DFT results

BaCaCu2Si2 (space group #164) / r²SCAN / Ca quadrupolar coupling constant C_Q (absolute value): 1.10 MHz / highest zero-field quadrupole resonance frequency of the Ca nuclei: 0.236 MHz / zz component of the Cu electric-field-gradient tensor in its principal axis system: 4.04 ×10²¹ V/m² / η of the EFG at Cu: 0.00 / Cu quadrupolar coupling constant C_Q (absolute value): 21.5 MHz / highest zero-field quadrupole resonance frequency of the Cu nuclei: 10.7 MHz
zirconium nitride fluoride (ZrNF) (space group #166) / r²SCAN / N quadrupolar coupling constant C_Q (absolute value): 0.161 MHz / highest zero-field quadrupole resonance frequency of the N nuclei: 0.121 MHz / zz component of the F electric-field-gradient tensor in its principal axis system: 2.22 ×10²¹ V/m² / η of the EFG at F: 0.00